First-principles data

PET-MAD-S 1.6 (machine-learned potential) gives Fr₂Zn₂Te₃ in C2/m (remark: without LO-TO splitting) a highest-frequency Γ mode without LO–TO splitting of 175 cm-1.